Simulation summary

Compound; Space group; System; Theory; Remark; Result; experiment
Cd1 S1 Se2 Sn3 Te1; #38; -; LDA; doubtful: it includes the strain energy of another functional's geometry; ΔEf -0.37 eV per atom; -
lead metasilicate (PbSiO₃); #221; -; HSE; -; calculated direct gap Eg,dir 4.247 eV; -
zinc-blende gallium bismuthide; -; -; GGA-PBEsol; -; atomic volume 31.7 Å³/atom; -
Mg1 Pd2 V1; #123; -; mBEEF; doubtful; avg. Fermi velocity vF 3.654 10⁵ m/s; -
K2Na2ThS4; C2/m; -; SevenNet-l3i5 (machine-learned potential); -; atomic volume 30.5 Å³/atom; -
Ti5W; P-1; -; SevenNet-l3i5 (machine-learned potential); -; atomic volume 17.0 Å³/atom; -
Rb1 Se4 Te1 Tl1; #8; -; LDA; -; ΔEf -0.39 eV per atom; -
TiTa4Mo; C2/m; -1.5% uniaxial strain along [100]; PET-OMat-S (machine-learned potential); -; "ΔE vs. the undeformed cell 1.825 meV per atom; axial stress under uniaxial loading (tensile positive) -2.213 GPa"; -
Al1 Ga1 Hf1; #51; -; HSE; -; calculated band gap Eg 0.00 eV; -
Bi2 S3 Sb1 Sc6; #12; ε_[010] = -1.6%, uniaxial; HSE; -; calculated band gap Eg 0.00 eV; -
InGa2AlP4; C2/m; -; optB88-vdW; -; DOS near EF (about ±0.2 eV) 0.344 states/eV per atom; -
zinc-blende BeSe; F-43m; +2.25% shear strain between [001] and [110]; PBEsol on HSE06 bands + SOC; -; "300 K electron mobility averaged over x, y and z 473.6 cm²/Vs; direction-averaged hole drift mobility at 300 K 323.2 cm²/Vs"; -
Al1 As2 Ga4 Sb3; #44; -; TASK; -; calculated band gap Eg 0.90 eV; -
TiGaSi; Cmcm; -2.4% biaxial strain in the (001) plane; GGA-PBEsol; -; atomic volume 14.2 Å³/atom; -
Hg1 Mg1 S5 Zn3; #160; -; HSE; -; ΔEf -0.93 eV per atom; -
silicon diselenide (SiSe₂); #43; -; GGA-PBEsol; -; calculated band gap Eg 2.20 eV; SiSe2 (phase not stated): band gap 2.4 eV
C1 Ga1 Hf1 Nb1; #186; -; MS2; -; DOS near EF (about ±0.2 eV) 0.271 states/eV per atom; -
BaPdO3; P63mc; -; LDA; doubtful: it includes the strain energy of another functional's geometry; ΔEf -1.76 eV per atom; -
Mg3HgSSe3; Amm2; -; LDA; -; conduction-band effective mass 0.14 m₀; -
Ag1 Ba1 S2 Sc1 Se1; #63; at 1 gigapascals; r²SCAN; without LO-TO splitting; maximum zone-center phonon frequency (no LO-TO splitting) 309 cm⁻¹; -
ScPdAgZn; F-43m; -; LAK; -; atomic volume 17.7 Å³/atom; -
rhombohedral germanium monotelluride; -; +1.8% shear, axes [112̄0] and [11̄00]; r²SCAN; without LO-TO splitting; maximum zone-center phonon frequency (no LO-TO splitting) 158 cm⁻¹; unstrained GeTe (rhombohedral, R3m): highest zone-centre phonon 122 cm⁻¹ (A1 mode, Raman)
Cd2 Ge1 N4 Si1; #82; -; GAM; -; "second-order elastic constant C33 176.0 GPa; second-order elastic constant C44 117.3 GPa; Poisson's ratio (Voigt–Reuss–Hill average) 0.263; aggregate compressional wave velocity VP 6.395 km/s; shear sound speed (polycrystalline) 3.628 km/s; θD^el 510.9 K"; -
Ba4 Ge3 O10; #139; +1.5% [110] uniaxial strain, lateral dimensions fixed; rigid-ion Morse (force field); -; lowest zone-centre optic mode frequency (negative when imaginary) 61.85 cm⁻¹; -
Mo1 N3 Ti2 Zr6; #12; ε_[010] = -3%, uniaxial; SOGGA11; -; atomic volume 16.7 Å³/atom; -
B1 C1 Ti1; #194; cell parameters taken from ScBC; r²SCAN; doubtful; electrical resistivity at 300 K 54.8 uOhm cm; -
Bi2 Cd1 K4; #166; -; GGA-PBEsol; -; "shear modulus (VRH average) 5.30 GPa; Young's modulus (Voigt–Reuss–Hill average) 13.86 GPa; second-order elastic constant C11 22.05 GPa; second-order elastic constant C12 6.76 GPa; second-order elastic constant C13 5.65 GPa"; -
potassium hexafluororuthenate(V) (KRuF₆); #149; -; GGA-PBEsol; -; "shear modulus (VRH average) 3.61 GPa; Young's modulus (Voigt–Reuss–Hill average) 9.79 GPa; second-order elastic constant C11 12.86 GPa; second-order elastic constant C12 8.40 GPa; second-order elastic constant C13 11.54 GPa; second-order elastic constant C33 22.39 GPa"; -
Al2 Rh1 Ti1; #99; cell parameters taken from TiAgAl₂; OFR2; -; "DOS near EF (about ±0.2 eV) 0.662 states/eV per atom; avg. Fermi velocity vF 2.890 10⁵ m/s"; -
Na2SrPbI6; R3; -; LDA; doubtful; conduction-band effective mass 1.26 m₀; -
Mg3Zn2STe4; Cm; -; evGW0@r2SCAN; -; calculated band gap Eg 3.25 eV; -
Ag1 Cu1 Sn1; #107; -; PET-OMAD-S (machine-learned potential); -; "second-order elastic constant C11 80.60 GPa; second-order elastic constant C12 91.74 GPa; second-order elastic constant C13 85.00 GPa; second-order elastic constant C33 158.5 GPa; second-order elastic constant C44 24.97 GPa"; -